First-principles data

Crystal	Case	Functional	Remark	Absolute IR intensity A per cell (E-field perpendicular to the surface) [km/mol]
(101) surface of α-cristobalite SiO$_{2}$ with 4.9 Q³ silanols/nm²	band of the torsion of OH bonded to Hf (one mode per cell) at the reacting site after the step Hf-O-H* + SiH3(NiPr2) → Hf-O-SiH3* + HNiPr2 (earlier: HfCl4 binds at O-H and loses Cl as HCl, then H2O replaces the grafted group's Cl with OH, releasing HCl (three times)), 1.6 nm² cell	r2SCAN+rVV10	not checked against measurements; the product may have lower forms; less sure, as it couples to atoms that were held	11
otherwise H-passivated (110) surface of Si	band of the bend of GeH bonded to Ge and two Si (2 modes per cell) at the reacting site before the step GeH3* → GeH* + H2(g) (at two bonded surface atoms (Ge-GeH3 and Ge-H)), 1.3 nm² cell	r2SCAN+rVV10	not checked against measurements; this method's intensities are noisy on Si and Ge, and weak ones by twofold or more	1.2
β-Si$_{3}$N$_{4}$(0001) with NH$_{2}$ and NH coverages of 6.0 and 6.0 nm⁻²	band of the O-C stretch of CH3 bonded to O (3 modes per cell) at the reacting site after the step N-H* + Hf(OMe)4 → N-Hf(OMe)3* + MeOH, 1.5 nm² cell	rev-vdW-DF2	not checked against measurements; the product may have lower forms	160
otherwise H-passivated (110) surface of Ge	band of the rock of SiH3 bonded to Ge (2 modes per cell) at the reacting site before the step SiH3* → SiH* + H2(g) (at two bonded surface atoms (Ge-SiH3 and Ge-H)), 1.4 nm² cell	r2SCAN+rVV10	not checked against measurements; this method's intensities are noisy on Si and Ge, and weak ones by twofold or more	1.9